First-principles data

BeZnO2 (I-42d)
functional: GGA-PBE
remark: doubtful: it includes the strain energy of another functional's geometry
enthalpy of formation: -2.01 eV atom⁻¹

TaV2RuCN3 (P3m1)
functional: vdW-DF
remark: doubtful: it includes the strain energy of another functional's geometry
enthalpy of formation: -0.57 eV atom⁻¹

VTaO<sub>5</sub> (Cm)
functional: GGA-PBE
enthalpy of formation: -2.57 eV atom⁻¹

SnGe<sub>3</sub>Si<sub>8</sub> (P3m1)
functional: GGA-PBEsol
enthalpy of formation: 0.07 eV atom⁻¹

HfOTe (P3m1)
functional: GGA-PBEsol
remark: doubtful: it includes the strain energy of another functional's geometry
enthalpy of formation: -1.91 eV atom⁻¹

SnHfPb<sub>2</sub>O<sub>6</sub> (Pmm2)
functional: r²SCAN
enthalpy of formation: -2.16 eV atom⁻¹

MoW<sub>3</sub>S<sub>7</sub>Se (P3m1)
functional: PBE+D3(BJ)
enthalpy of formation: -0.93 eV atom⁻¹

Pt<sub>3</sub>Ni<sub>6</sub>TaTi<sub>2</sub> (Pmm2)
functional: r²SCAN
enthalpy of formation: -0.53 eV atom⁻¹

SnPbHg<sub>2</sub>S<sub>4</sub> (Cmmm)
functional: GGA-PBE
remark: doubtful: it includes the strain energy of another functional's geometry
enthalpy of formation: -0.22 eV atom⁻¹

ordered In<sub>0.8</sub>Al<sub>0.2</sub>N (R-3m)
functional: GGA-PBE
remark: doubtful: it includes the strain energy of another functional's geometry
enthalpy of formation: 0.10 eV atom⁻¹

4H-SiC, starting from P63mc structure 1
functional: GGA-PBE
enthalpy of formation: -0.27 eV atom⁻¹
observed: formation enthalpy -66.6 kJ/mol (4H)

RuAlO<sub>3</sub> (Pm-3m)
functional: GGA-PBE
remark: not the ground state
enthalpy of formation: -1.09 eV atom⁻¹

AlYO<sub>3</sub> (R-3c)
functional: r²SCAN
remark: doubtful: it includes the strain energy of another functional's geometry
enthalpy of formation: -3.67 eV atom⁻¹
observed: AlYO3 (perovskite, Pnma): formation enthalpy -1813.4 kJ/mol (298 K)

Ni<sub>4</sub>Cr (I4/m)
functional: SevenNet-0 (machine-learned potential)
enthalpy of formation: -0.07 eV atom⁻¹

AlNaTe<sub>2</sub> (Amm2)
functional: r2SCAN+D3(BJ)-ATM
enthalpy of formation: -0.56 eV atom⁻¹

GeSb<sub>2</sub>SeTe<sub>3</sub>, free-standing 2D crystal
functional: SevenNet-l3i5 (machine-learned potential)
enthalpy of formation: -0.15 eV atom⁻¹

ZrHfY<sub>2</sub>O<sub>7</sub> (Cm)
functional: GGA-PBE
enthalpy of formation: -3.38 eV atom⁻¹

ScSbSe<sub>3</sub> (Pnma)
functional: PBE+D3(BJ)
enthalpy of formation: -0.96 eV atom⁻¹

Ir2NiCoAl4 (Cmmm)
functional: GGA-PBE
remark: doubtful: it includes the strain energy of another functional's geometry
enthalpy of formation: -0.75 eV atom⁻¹

SnGe (I-4m2)
functional: GGA-PBEsol
enthalpy of formation: 0.10 eV atom⁻¹

In2GaAl4As7 (Imm2)
functional: PET-OMAD-S (machine-learned potential)
enthalpy of formation: -0.34 eV atom⁻¹

LiTi3Se6 (P-3m1)
functional: MACE-MPA-0 (machine-learned potential)
remark: doubtful: it includes the strain energy of another functional's geometry
enthalpy of formation: -1.15 eV atom⁻¹

NiI<sub>3</sub>O<sub>9</sub> (P3)
functional: PBE+U
enthalpy of formation: -0.80 eV atom⁻¹

Ni<sub>4</sub>HCl (P2/m)
functional: GGA-PBEsol
remark: doubtful: it includes the strain energy of another functional's geometry
enthalpy of formation: 0.19 eV atom⁻¹